## InGaZnO4 in P2/m, Mn on Ga's site, Ga and Zn ordered in rows, charge +2, spin 1, about Cs symmetry
PBEsol on HSE06 geometries results
net spin on all the Ga atoms: 0.01 electrons
net spin on all the In atoms: 0.01 electrons
net spin on all the Mn atoms: 1.71 electrons
net spin on all the O atoms: 0.27 electrons
net spin on all the Zn atoms: 0.00 electrons

## beta-Ga$_2$O$_3$ in C2/m, #12, Mg substituting for Ga, charge state 0, total spin 1/2, Ga site with CN = 6 (avg. Ga–O 2.00 Å), point group ≈ C1
PBEsol on HSE06 geometries results
net spin on all the Ga atoms: -0.01 electrons
net spin on all the Mg atoms: 0.00 electrons
net spin on all the O atoms: 1.02 electrons

## wurtzite GaN in P63mc, O on N's site next to a vacancy of Ga, charge 0, spin 1, about Cs symmetry
HSE06 results
remark: the ground state is unsure
net spin on all the Ga atoms: -0.03 electrons
net spin on all the N atoms: 2.02 electrons
net spin on all the O atoms: 0.00 electrons

## HfZrO4 in Pc, Ga on Hf's site, polar orthorhombic phase, Hf and Zr in alternate (001) planes, charge 0, spin 1/2, about C1 symmetry
HSE06 results
remark: a lower, rearranged state exists
net spin on all the Ga atoms: -0.01 electrons
net spin on all the Hf atoms: -0.01 electrons
net spin on all the O atoms: 1.03 electrons
net spin on all the Zr atoms: -0.01 electrons

## alpha-quartz SiO2 in P3221, Ga on Si's site next to interstitial H, charge -1, spin 1/2, about C1 symmetry
r2SCAN on HSE06 geometries results
remark: this charge is never the stable one
net spin on all the Ga atoms: 0.55 electrons
net spin on all the H atoms: 0.00 electrons
net spin on all the O atoms: 0.43 electrons
net spin on all the Si atoms: 0.02 electrons

## GaP, vacancy on the P sublattice, Q = 0, S = 1/2, point group ~Cs
HSE06 results
remark: this charge is never the stable one
net spin on all the Ga atoms: 0.65 electrons
net spin on all the P atoms: 0.35 electrons